Simulation summary

Crystal; Case; Functional; Remark; Quadrupole coupling C_Q of ⁷¹Ga [MHz]
amorphous InGaZnO4 of low density (5.53 g/cm³); "Ga atom (bonded to 4 O; 3.51 Å from the defect) at an O vacancy holding two H (charge +2; as one H on metal and a hydroxyl; the missing O was bonded to 1 In, 1 Ga and 1 Zn; nearest metals Zn at 1.9 Å, In at 2.1 Å, Ga at 2.7 Å, Zn at 3.4 Å and Zn at 3.4 Å)"; LAK on r2SCAN geometries; "such values missed their lab check; a learned potential made the glass"; -28.4